1. UIr₂Si₂(100) surface (P4/nmm), 8.1 Å thick layer: rVV10 (remark: not the ground state) electron work function 4.58 eV
2. CsCl-type TiRu(110) surface, 8.6 Å thick layer: LDA electron work function 4.48 eV
3. Fe₈Si(110) surface (I4/mmm), 10.3 Å thick layer: r²SCAN electron work function 5.01 eV
4. CaIrSn, (100) film, about 11 Å thick (on the ordered crystal's own axes), with Sr for the outermost Ca: PBEsol electron work function 3.06 eV